Calculated properties

At the r2SCAN ΔSCF level, a Ga atom (neighbours O at 1.87, 1.88, 1.94 and 2.22 Å; H at 1.73 Å; nearest metal Zn at 2.99 Å; 1.73 Å from the defect) at an O vacancy holding two H (charge +2; as one H on metal and a hydroxyl; the missing O was bonded to 1 In, 1 Ga and 1 Zn; nearest metals Ga at 2.0 Å, In at 2.2 Å, Zn at 2.2 Å, Ga at 3.2 Å and Ga at 3.8 Å) in non-crystalline In–Ga–Zn oxide with [In]:[Ga]:[Zn] = 1:4:1 (remark: not checked against measurements; a learned potential made the glass; without the cell's charged background, about 0.2 eV higher per unit of positive charge) shows a Ga 2p core-level binding energy shift relative to the Ga average in the defect-free film of 0.46 eV.